amorphous InGaZnO4 generated with a cooling rate of 3 K/ps, Zn atom (bonded to 4 O; 2.72 Å from the defect) at interstitial H (charge +1; as a hydroxyl; nearest metals In at 2.5 Å, In at 2.7 Å, In at 2.7 Å, Zn at 2.7 Å and Ga at 2.7 Å)
functional: r2SCAN
remark: such values missed their lab check; a learned potential made the glass; the sign means little, as η is near 1
nuclear quadrupole coupling constant C_Q of ⁶⁷Zn: -14.8 MHz
quadrupolar asymmetry parameter ηQ: 0.92